According to r2SCAN+rVV10, the Co/o-Hf0.5Zr0.5O2/Co stack in short circuit ((111)-oriented Pca2_1 film, (0001)-oriented metal) (6 cation planes thick, ordered alloy, hcp Co strained to fit the film, abrupt single-domain model, polarization counted from cubic fluorite, at the interface that the polarization points toward) (remark: not checked against measurements) has a N_contacts/A for Zr(film)–Co(electrode) of 15.5 per nm², a min. contact length (film Zr to electrode Co) of 2.94 angstrom and a mean interfacial bond length between film Zr and electrode Co of 3.09 angstrom.